{"compound": "TeS4O14", "space_group": "P21/c", "system": "(010) surface", "method": "r2SCAN+rVV10", "E_surf [J/m²]": 0.24}
{"compound": "LaScSb", "space_group": "I4/mmm", "system": "(001) surface", "method": "PBEsol", "E_surf [J/m²]": 0.71}
{"compound": "NaAu2Si", "space_group": "Pnma", "system": "(101) surface", "method": "r²SCAN", "E_surf [J/m²]": 0.49}
{"compound": "Hf6RuPb2", "space_group": "P-62m", "system": "(11-21) surface", "method": "r²SCAN", "E_surf [J/m²]": 1.64}
{"compound": "Co3In2O8", "space_group": "C2/m", "system": "(001) surface", "method": "r²SCAN", "E_surf [J/m²]": 1.50}
{"compound": "Mg3Ni3MnO8", "space_group": "R-3m", "system": "(11-23) surface", "method": "r2SCAN+U", "remark": "may be polar", "E_surf [J/m²]": 1.92}
{"compound": "Ti3TaN2", "space_group": "Cmcm", "system": "(100) surface", "method": "r²SCAN", "E_surf [J/m²]": 2.52}
{"compound": "NiRh2InB", "space_group": "P4/mmm", "system": "(100) surface, non-spin-polarized", "method": "r²SCAN", "E_surf [J/m²]": 1.77}